Simulation summary

1. Mg2MnSe3 [C2/m], +2% biaxial strain in (100), no Poisson relaxation: DFT (LDA) net magnetic moment μ 0.00 μB per atom
2. Co3Pd3Ni2 [Pmm2]: DFT (LDA) net magnetic moment μ 0.94 μB per atom
3. NiCo2Ag [P4/mmm]: DFT-PBE net magnetic moment μ 1.01 μB per atom
4. rutile nickel(II) fluoride, ε_[110] = -0.8%, uniaxial: PBEsol+U net magnetic moment μ 0.00 μB per atom
5. SmPd2Ga2 [I4/mmm]: DFT-r2SCAN net magnetic moment μ 1.20 μB per atom
6. MnTe [P63/mmc], +4.5% shear strain between [11-20] and [0001]: DFT-PBE net magnetic moment μ 0.00 μB per atom
7. WVN2 [P4/mmm]: AM05 (remark: doubtful) net magnetic moment μ 0.12 μB per atom
8. VZrSe4, sheet, +2.4% biaxial strain in its plane: DFT-PBEsol net magnetic moment μ 0.18 μB per atom
9. RuCo [Cm], ε_[001] = -1.5%, uniaxial: DFT-PBEsol net magnetic moment μ 0.15 μB per atom
10. Ni3Pt [Pm-3m], on the lattice of Ni3Fe: DFT-PBE net magnetic moment μ 0.50 μB per atom [lab value: unstrained Ni3Pt (Cu3Au type, Pm-3m): saturation moment per atom 0.415 μB (0 K, ordered state)]
11. Fe3Co2Ni2 [Cm], (010) plane strained biaxially by +4.5%: DFT-PBE net magnetic moment μ 1.82 μB per atom
12. FeTaS4 [P-6m2]: SCAN net magnetic moment μ 0.40 μB per atom
13. Co [Fm-3m]: DFT-PBE net magnetic moment μ 1.60 μB per atom [lab value: saturation moment per atom 1.7 μB (fcc, approximate value)]
14. La3GdPt4Bi4 [P-43m], +1.5% uniaxial strain along [001], other dimensions held: DFT-PBE net magnetic moment μ 0.58 μB per atom
15. Ba2LaRuO6 [C2/m], at 5 GPa: DFT-PBE net magnetic moment μ 0.30 μB per atom
16. WMo2VSe8 [P-6m2], (0001) plane strained biaxially by +1.5%: r2SCAN+rVV10 net magnetic moment μ 0.08 μB per atom